RhOF [Pmmn], at 600 K by r2SCAN+rVV10 => κ_L ∥ a (within one 100 nm grain) 37 W/m-K, b-axis κ_ph within one 100 nm crystallite 15 W/m-K, intragranular κ_lat along the c axis (grain size 100 nm) 1.9 W/m-K
CaY2Se4 [Imma], for T = 600 K by r2SCAN+rVV10 => κ_L ∥ a (within one 100 nm grain) 2.1 W/m-K, b-axis κ_ph within one 100 nm crystallite 1.4 W/m-K, intragranular κ_lat along the c axis (grain size 100 nm) 1.6 W/m-K
SrCaTeSe [R3m], at 600 K by r2SCAN+rVV10 => κ_L ∥ a (within one 100 nm grain) 2.1 W/m-K, b-axis κ_ph within one 100 nm crystallite 2.1 W/m-K, intragranular κ_lat along the c axis (grain size 100 nm) 2.2 W/m-K
Cs2PdI2Br4 [I4/mmm], for T = 300 K by r2SCAN+rVV10 => κ_L ∥ a (within one 100 nm grain) 0.40 W/m-K, b-axis κ_ph within one 100 nm crystallite 0.40 W/m-K, intragranular κ_lat along the c axis (grain size 100 nm) 0.48 W/m-K
Mg4HgS5 [R3m], for T = 300 K by DFT-r2SCAN => κ_L ∥ a (within one 100 nm grain) 7.4 W/m-K, b-axis κ_ph within one 100 nm crystallite 7.4 W/m-K, intragranular κ_lat along the c axis (grain size 100 nm) 0.69 W/m-K
Ba3FeRhO6 [R-3c], for T = 600 K by r2SCAN+U => κ_L ∥ a (within one 100 nm grain) 1.6 W/m-K, b-axis κ_ph within one 100 nm crystallite 1.6 W/m-K, intragranular κ_lat along the c axis (grain size 100 nm) 3.4 W/m-K
KNaSmNbO5 [P4/nmm], for T = 300 K by DFT-r2SCAN => κ_L ∥ a (within one 100 nm grain) 2.4 W/m-K, b-axis κ_ph within one 100 nm crystallite 2.4 W/m-K, intragranular κ_lat along the c axis (grain size 100 nm) 1.5 W/m-K
trigonal Cr2S3, for T = 600 K by DFT-r2SCAN => κ_L ∥ a (within one 100 nm grain) 5.1 W/m-K, b-axis κ_ph within one 100 nm crystallite 5.1 W/m-K, intragranular κ_lat along the c axis (grain size 100 nm) 3.2 W/m-K
BaBiO(BO3) [C2/m], for T = 300 K by DFT-r2SCAN => κ_L ∥ a (within one 100 nm grain) 0.78 W/m-K, b-axis κ_ph within one 100 nm crystallite 2.8 W/m-K, intragranular κ_lat along the c axis (grain size 100 nm) 1.1 W/m-K
DyZnPO [R-3m], for T = 300 K by DFT-r2SCAN => κ_L ∥ a (within one 100 nm grain) 5.6 W/m-K, b-axis κ_ph within one 100 nm crystallite 5.6 W/m-K, intragranular κ_lat along the c axis (grain size 100 nm) 2.5 W/m-K
VOF3 [Pc], for T = 300 K by r2SCAN+rVV10 => κ_L ∥ a (within one 100 nm grain) 1.1 W/m-K, b-axis κ_ph within one 100 nm crystallite 1.5 W/m-K, intragranular κ_lat along the c axis (grain size 100 nm) 2.1 W/m-K
MgHgO2 [C2/c], for T = 600 K by DFT-r2SCAN => κ_L ∥ a (within one 100 nm grain) 4.7 W/m-K, b-axis κ_ph within one 100 nm crystallite 4.2 W/m-K, intragranular κ_lat along the c axis (grain size 100 nm) 5.2 W/m-K
Sr2Mn2OSe2F2 [I4/mmm], at 300 K by DFT-r2SCAN => κ_L ∥ a (within one 100 nm grain) 1.8 W/m-K, b-axis κ_ph within one 100 nm crystallite 1.8 W/m-K, intragranular κ_lat along the c axis (grain size 100 nm) 0.80 W/m-K
CdBeTe2 [I-42d], for T = 600 K by r2SCAN+rVV10 => κ_L ∥ a (within one 100 nm grain) 1.8 W/m-K, b-axis κ_ph within one 100 nm crystallite 1.8 W/m-K, intragranular κ_lat along the c axis (grain size 100 nm) 1.4 W/m-K
CrIrF6 [R-3], for T = 600 K by r2SCAN+U => κ_L ∥ a (within one 100 nm grain) 5.4 W/m-K, b-axis κ_ph within one 100 nm crystallite 5.4 W/m-K, intragranular κ_lat along the c axis (grain size 100 nm) 7.3 W/m-K
BiCdO3 [R3], for T = 300 K by DFT-r2SCAN => κ_L ∥ a (within one 100 nm grain) 2.2 W/m-K, b-axis κ_ph within one 100 nm crystallite 2.2 W/m-K, intragranular κ_lat along the c axis (grain size 100 nm) 1.6 W/m-K
BaZnTiSe4 [P4/nbm], at 300 K by r2SCAN+rVV10 => κ_L ∥ a (within one 100 nm grain) 1.1 W/m-K, b-axis κ_ph within one 100 nm crystallite 1.1 W/m-K, intragranular κ_lat along the c axis (grain size 100 nm) 2.0 W/m-K
In5GaS8 [I-4], for T = 300 K by DFT-r2SCAN (remark: metallic, and in good metals electrons carry most of the heat; the lattice part leaves out scattering by electrons, so may be too high) => κ_L ∥ a (within one 100 nm grain) 0.61 W/m-K, b-axis κ_ph within one 100 nm crystallite 0.61 W/m-K, intragranular κ_lat along the c axis (grain size 100 nm) 0.46 W/m-K
FeP4 [C2221], at 300 K by DFT-r2SCAN => κ_L ∥ a (within one 100 nm grain) 22 W/m-K, b-axis κ_ph within one 100 nm crystallite 19 W/m-K, intragranular κ_lat along the c axis (grain size 100 nm) 18 W/m-K
HgZnTe2 [R3m], for T = 300 K by r2SCAN+rVV10 => κ_L ∥ a (within one 100 nm grain) 1.3 W/m-K, b-axis κ_ph within one 100 nm crystallite 1.3 W/m-K, intragranular κ_lat along the c axis (grain size 100 nm) 0.66 W/m-K
DyMoB4 [Pbam], for T = 300 K by DFT-r2SCAN => κ_L ∥ a (within one 100 nm grain) 10 W/m-K, b-axis κ_ph within one 100 nm crystallite 8.6 W/m-K, intragranular κ_lat along the c axis (grain size 100 nm) 11 W/m-K
BaLu2O4 [Pnma], for T = 600 K by DFT-r2SCAN => κ_L ∥ a (within one 100 nm grain) 2.1 W/m-K, b-axis κ_ph within one 100 nm crystallite 4.3 W/m-K, intragranular κ_lat along the c axis (grain size 100 nm) 1.9 W/m-K
Ca2TeSe [R-3m], for T = 300 K by r2SCAN+rVV10 => κ_L ∥ a (within one 100 nm grain) 4.4 W/m-K, b-axis κ_ph within one 100 nm crystallite 4.4 W/m-K, intragranular κ_lat along the c axis (grain size 100 nm) 4.2 W/m-K
BaAl2Se2S2 [Cccm], for T = 300 K by r2SCAN+rVV10 => κ_L ∥ a (within one 100 nm grain) 2.9 W/m-K, b-axis κ_ph within one 100 nm crystallite 1.7 W/m-K, intragranular κ_lat along the c axis (grain size 100 nm) 1.1 W/m-K